First-principles data

Formula, Symmetry, System, Functional, Remark, Result
GaN (P63mc) with Si on 2.78% of the Ga sites (1.2×10²¹ cm⁻³), -, "periodic array of neutral dopants, at the undoped r2SCAN lattice, no spin-orbit coupling", TASK on r²SCAN geometries, not checked against measurements, free electrons per dopant 1
Ge(100)-2×1 saturated with one OH and one H per dimer (OH groups aligned on one side of the row), -, "band of the antisymmetric C-H stretch of CH3 bonded to N (the highest in wavenumber of 3 such; one mode per cell) at the reacting site after the step O-H* + Hf(NEtMe)4 → O-Hf(NEtMe)3* + HNEtMe, 1.3 nm² per periodic cell", PBEsol, not checked against measurements; the product may have lower forms, absolute IR intensity A per cell (E-field perpendicular to the surface) 0.6 km/mol
tritantalum pentanitride, Cmcm, "Cu at the Ta position, 8f Wyckoff site, 6 N neighbours, mean distance 2.09 Å", HSE06, -, "d_min(Cu–N), q = +2 1.81 Å; copper displacement from the lattice site in the +2 charge state 0.54 Å; d_min(Cu–N), q = +1 1.85 Å; copper displacement from the lattice site in the +1 charge state 0.54 Å; d_min(Cu–N), q = -3 1.96 Å; copper displacement from the lattice site in the -3 charge state 0.21 Å"
non-crystalline Ta2O5 with 4.7 surface OH groups per square nanometer, -, "Mo(CO)6 adsorbed, in-plane cell area 1.27 nm²", r²SCAN+rVV10, one patch of a glass that a learned potential made; the slab has a lower form, "shortest O–H distance between the molecule and the surface (O in the molecule, H in the surface) 2.15 Å; net QTAIM (Bader) charge of the adsorbed species -0.02 e"
Si–O bond scission by aqueous HF in the presence of H3O⁺ for the SiH(OSiH3)2–OSiH3 cluster model of hydrogen silsesquioxane (HSQ), -, "with 3 extra water molecules treated explicitly, 1 mol L⁻¹ preassembled etchant, via an associative pathway", r²SCAN-D4/SMD//B3LYP-D4, this method missed its lab check, "ΔG_RC relative to isolated reactants (T = 25 °C) 37.4 kJ/mol; G_rel of the 1st TS (Si–F formation with 3-fold H transfer, 25 °C, separated reactants as reference) 74.7 kJ/mol; Gibbs free energy of the first intermediate (adduct) relative to the separated reactants at 25 °C 55.1 kJ/mol; Gibbs free energy of the second intermediate (adduct) relative to the separated reactants at 25 °C 56.3 kJ/mol; G(product complex) − G(separated reactants) at 25 °C 27.7 kJ/mol"
monocation [AlF(OH)(H2O)4]⁺ in water solution, -, "octahedral, S = 0", B3LYP-D4/C-PCM with 12 explicit outer waters, -, av. Al–F bond distance 1.800 Å; average Al–OH bond length 1.847 Å; average Al–O distance to the coordinated water molecules 1.940 Å; number of H-bonds donated by the solute to the outer waters 9; H-bond count with outer waters (solute as acceptor) 4
monoclinic (P21/c) ZrO2 with Al on 3.12% and Y on 3.12% of cation sites and compensating vacancies on 1.56% of O sites, -, "σ = 0, single SQS configuration, Zr30AlYO63", PBEsol, -, direction-averaged clamped-strain static permittivity 20.7; lowest principal static κ at fixed strain 17.5; intermediate principal clamped static permittivity ε^S 21.7; largest principal static ε_r at constant strain 22.9
amorphous HfO2 with 6.7 OH per nm², -, "reaction Hf(NMe2)4 → HfC8H24N4(H)* (in which the surface's O-H bond parts, with what it took from the surface in brackets; Hf(NMe2)4 = tetrakis(dimethylamido)hafnium) at a full inhibitor layer of 1,2,4-triazole (bound by triazole + OH* → C2H2N3* + H2O; 4.2 per nm²), less one molecule per cell,, 1.19 nm² cell", HSE06-D3(BJ)//r²SCAN+rVV10, not checked against measurements; one patch of a glass that a learned potential made; other bonds change too, ΔE_rxn (separated reactants → adsorbed products) -2.10 eV
O(2×2)/Ru(0001) surface with hcp-site O at 1/4 ML coverage, -, "C atom (bonded to 2 O and C) of intact adsorbed acetic acid, adsorption density 0.99 nm⁻²", RPBE ΔSCF on r²SCAN+rVV10 geometries, -, carbon 1s electron binding energy below the Fermi level after calibration against a single experimental peak 287.45 eV
Hf(HN(CH3)2)(N(CH3)2)2(NH) adsorbed on Hf/N-terminated HfN(100), -, -, RPBE//rev-vdW-DF2, the same calculation in rev-vdW-DF2 missed its lab check; the program warned about an electronic state, "formation energy ΔE_f with respect to solid hafnium and gaseous CH4, NH3 and H2 4.23 eV"
cubic BAs, F-43m, "interstitial H next to interstitial H, charge 0, C3v symmetry, atom: the defect's H nearest to B, with 1 B as neighbours", r2SCAN, the cell may be too small, "on-site force constant along the stiffest axis (all other atoms fixed) 23.7 eV/Å²; on-site IFC (intermediate axis, other atoms fixed) 4.75 eV/Å²; on-site IFC (softest axis, other atoms fixed) 4.74 eV/Å²; harmonic zero-point energy difference (H minus D) 85 meV"
OSiO_ads → SiO_ads + O_ads on silicon-terminated CoSi2(111), -, -, rev-vdW-DF2, not checked against measurements, ΔE of reaction with adsorbates at infinite separation 1.18 eV
interstitial B at the coincidence interface of Al3Sc(111) with O-terminated α-quartz SiO2(0001), -, "most stable interstitial site, one solute atom per 0.87 nm², matched at 3:4 surface cells, rotated by 30°, SiO2 strained by 1.7% and 1.7%", r2SCAN, "not checked against measurements; an idealized interface, with no sites tried inside the SiO2; the partner has distorted; a lower structure may exist", E_segr vs interstitial solute in bulk Al3Sc (<0 = bound) -1.91 eV
N on O's site in amorphous In-Zn oxide (In:Zn = 1:1), -, "at an O site originally bonded to Zn at 1.86 Å, Zn at 1.88 Å, In at 2.07 Å", r2SCAN, "a learned potential made the glass; not checked against measurements, and a related check on crystals missed; one site in one model", (+/−) transition level above the valence band 0.46 eV
SrTiO3 (amorphous), -, "reaction Ti-O + H2O → Ti-OH + H-O of one molecule with one Ti-O bond, at one 1.96 Å bond selected for low product energy, attacked Ti coordinated by 5 O, leaving O by 2 Ti and 1 Sr, its other bonds at 103° and 121° to the breaking bond", transition-state theory on r²SCAN+rVV10, not checked against measurements; a learned potential made the glass; other bonds change too; the search is unsure in glasses with a metal; the attacked bond doesn't fully break; no tunnelling or back reaction, "log10(k/s⁻¹) at 400 °C, with the molecule already next to the bond 10.4; base-10 logarithm of the per-bond reaction rate in s⁻¹ under equilibrium with the gas phase (p = 1 bar, T = 400 °C) 1.6; log10(k/s⁻¹) at 900 °C, with the molecule already next to the bond 11.6; base-10 logarithm of the per-bond reaction rate in s⁻¹ under equilibrium with the gas phase (p = 1 bar, T = 900 °C) 3.1"
indium gallium zinc oxide, P2/m, "oxygen divacancy (Vac_O–Vac_O), cation-ordered structure, O site coordinated by 1 Ga + 3 In (mean distance 2.15 Å) and O site coordinated by 1 Ga + 3 In (mean distance 2.15 Å), total magnetic moment 1 μB for q = +3 and 0 μB for q = +2", DD-r²SCAN, one charge is never the lowest (negative U); such values missed their lab check, photoluminescence linewidth at 0 K for recombination of a conduction-band electron with the defect in charge state +3 0.38 eV; emission bandwidth at 0 K for hole capture by a center of charge +2 0.41 eV
Ta(NH2)Cl2(ads) → Ta(NH2)Cl(ads) + Cl(ads) on ε-TaN(10-11) (N termination), -, -, r²SCAN+rVV10//rev-vdW-DF2, the same calculation in rev-vdW-DF2 missed its lab check, activation energy (E_a) relative to the adsorbed reactant state 0.12 eV
reaction of the F⁻ anion with the silicon nitride model compound Si(OH)3-NH2 to break the Si–N bond under aqueous conditions, -, "1 further explicit water, etchant at 1 mol/L, associative path", PBE0-D3(BJ)/SMD//B3LYP-D4, "this method missed its lab check; with so few waters the separated reactants lie too high, so the etchant seems too reactive", "ΔG_TS4 relative to the sum of the isolated reactants (Si-N scission, T = 25 °C) 4.7 kJ/mol; G(product complex) − G(separated reactants) at 25 °C -44.5 kJ/mol"
corundum (aluminum(III) oxide), -, "N–H complex (N_O–H_i), charge +1, spin 1/2, about C1 symmetry, nucleus: N with 1 H at 1.03 Å and 4 Al at 1.93 to 2.22 Å, part of the defect and with the most spin", HSE06, -, p-projected spin magnetization within the atom's PAW sphere 0.477 electrons
electron-induced dipolar dissociation of gaseous RuHF into H⁻ and RuF⁺, -, -, r²SCAN-D4//ωB97X-D3(BJ), not checked against measurements; a ground state's spin is unsure, thermodynamic threshold energy at 0 K 10.34 eV
bare TiN(100) versus amorphous SiO2 with 4.1 OH per nm², -, "initial uptake of RuO4 after the inhibitor benzenethiol (100 Pa; a layer with a one-molecule gap in each cell wherever it stays), 10 Pa precursor partial pressure", transition-state theory on rev-vdW-DF2//r²SCAN+rVV10 (no better than guessing on published processes), "this method missed its lab check on sticking probabilities; first steps on ideal surfaces, not a film's selectivity; one patch of a glass that a learned potential made; the limits are for a further step that takes 1 s or no time; the slab has a lower form; this approach missed its lab check on selectivity; uptake on TiN(100) is rough", lower bound of log10 of the TiN(100)-to-SiO2 uptake-rate ratio at 150 °C 12.2; lower bound of log10 of the TiN(100)-to-SiO2 uptake-rate ratio at 250 °C 10.7; lower bound of log10 of the TiN(100)-to-SiO2 uptake-rate ratio at 350 °C 9.6; upper limit of lg(R_TiN(100)/R_SiO2) at T = 150 °C 24.7; upper limit of lg(R_TiN(100)/R_SiO2) at T = 250 °C 23.1; upper limit of lg(R_TiN(100)/R_SiO2) at T = 350 °C 21.9
amorphous SiCN:H with a hydrogen content of 21 at.% (simulation cell Si46N32C26H28), -, "reaction Si-C + HF → Si-F + H-C of one molecule with one Si-C bond, for one 1.91 Å Si–C bond selected for low product energy, attacked Si coordinated by 2 N and 2 C, leaving C by 1 H and 3 Si, at 84°, 114° and 122° to the breaking bond", PBE0-D3(BJ) on r²SCAN+rVV10 geometries, the glass is a bond-switching model; this glass's gap and easiest reactions may be those of defects, "calculated gamma-point energy gap of the simulation cell before exposure to the molecule 3.19 eV; calculated reactant-state energy gap of the cell at the Gamma point (molecule alongside) 3.16 eV; calculated HOMO–LUMO gap of the transition-state cell at Γ 3.17 eV; calculated E_g (supercell, Γ, product state) 3.29 eV"
a-HfF4, -, "reaction Hf* + 4 F* + CO(g) → Hf vacancy + HfF4(CO)(g) at a top Hf atom (originally bonded to 6 F), 1.39 nm² slab cell", ωB97M-V//r²SCAN+rVV10, not checked against measurements; one site of one small amorphous model, net reaction energy per atom removed 2.74 eV
one Ga atom filling a monovacancy 2.3 Å beneath the Pt(111) surface, -, -, rev-vdW-DF2, -, Ga height above the topmost atoms of the clean surface -2.20 Å; off-site displacement of Ga 0.10 Å; Ga–Pt nearest-neighbour distance 2.70 Å; Ga Bader charge 0.97 e; Δr_max (host atoms) 0.07 Å
6-fold site of α-AlF3(01-12), -, "ligand transfer F* + TiCl4 → Cl* + TiFCl3, which hands Cl to a top Al atom (originally bonded to 6 F), 1.92 nm² slab cell", ωB97M-V//r²SCAN+rVV10, r2SCAN+rVV10 missed its lab check on barriers; a higher saddle may lie on the way; a lower path may exist, "energy barrier from the adsorbed state 1.36 eV; transition state energy with respect to the separated reactants -0.19 eV; reverse activation energy from the adsorbed products 0.85 eV; max_(i<j) (E_j − E_i) along the reaction path, including desorption 1.62 eV"
"surface reaction CH4_ads → CH3_ads + H_ads on IrAl(110), Al/Ir termination", -, -, harmonic transition-state theory on rev-vdW-DF2, this method missed its lab check on barriers, log10 of the forward rate coefficient in s⁻¹ at 200 °C 4.8; log10 of the forward rate coefficient in s⁻¹ at 300 °C 5.8; log10 of the forward rate coefficient in s⁻¹ at 400 °C 6.5; base-10 logarithm of the per-site reverse rate constant in s⁻¹ at 300 °C and unit coverages 5.8; reactive sticking coefficient at 300 °C (log10) -5.8
an isolated pair of neutral C and Ga atoms, -, "lowest electronic state found, classical scattering by the repulsive part of the potential, by centre-of-mass energy", scalar-relativistic Hartree-Fock, not checked against measurements, diffusion cross section at 100 eV 2.16 Å²; diffusion cross section at 300 eV 1.16 Å²; diffusion cross section at 1000 eV 0.548 Å²; diffusion cross section at 3000 eV 0.226 Å²
amorphous SiO2 with 4.1 OH per nm², -, "isopropoxodimethylaluminium adsorbed on a full inhibitor layer of (dimethylamino)trimethylsilane (bound by SiMe3(NMe2) + H* → SiC3H9* + C2H7N; 2.8 per nm²), less one molecule per cell,, 1.45 nm² cell", rev-vdW-DF2//r²SCAN+rVV10, not checked against measurements; one patch of a glass that a learned potential made; the slab has a lower form, molecular ΔE_ads (negative for binding) -0.90 eV
amorphous In-Ga-Zn oxide (In:Ga:Zn = 2:1:2), -, "O atom (neighbours Zn at 1.86 Å (which has 3 O), Ga at 1.94 Å (6 O), In at 2.14 Å (5 O); 3.13 Å from the defect) at an O vacancy (charge +1; the missing O was bonded to 1 In, 1 Ga and 1 Zn; nearest metals Ga at 1.7 Å, Zn at 2.0 Å, In at 2.1 Å, In at 3.3 Å and Zn at 3.4 Å)", HSE06 on r²SCAN geometries, a learned potential made the glass; the structure isn't a minimum in HSE06; this form is never the stable one in HSE06, spin-up minus spin-down s-electron count in the atomic PAW sphere 0.004 electrons; p-projected spin density integrated over the atomic PAW sphere 0.058 electrons
"thermal atomic layer deposition of Rh on Rh(111) using [RhCl(PF3)2]2, HI and H2, pulsed in that order", -, "doses: 10 Pa for 2 s then 100 Pa for 10 s then 100 Pa for 10 s, with 5 s purges", a mean-field microkinetic model on r²SCAN+rVV10//rev-vdW-DF2 (worse than guessing on published processes), this model missed its lab check; the slab's lower magnetic state isn't used; self-limited growth, net Rh gain per ALD cycle at a substrate temperature of 100 °C 0.45 atoms/nm²; net Rh gain per ALD cycle at a substrate temperature of 200 °C 4.0 atoms/nm²; net Rh gain per ALD cycle at a substrate temperature of 300 °C 4.7 atoms/nm²; net Rh gain per ALD cycle at a substrate temperature of 400 °C 7.5 atoms/nm²
titanium disilicide, Fddd, "off-center B on the Ti site, axes labelled so that c > b > a", PBEsol + defect scattering theory, not checked against measurements; another form has nearly the same energy, isotropic average of the dilute-limit defect resistivity per at.% 25.4 μΩ cm per at.%
diamond cubic Si, Fd-3m, "Co on Si's site, charge 0, spin 1/2, about C3v symmetry, nucleus: Si with 4 Si at 2.34 to 2.36 Å, 3.91 Å from the atom with the most spin, mean of 3 alike", HSE06, not fully relaxed; may be spin-contaminated, spin-up minus spin-down electron count in the atom's Voronoi cell 0.015 electrons; site-projected net spin of s character (PAW sphere) 0.002 electrons; p-projected spin magnetization within the atom's PAW sphere 0.007 electrons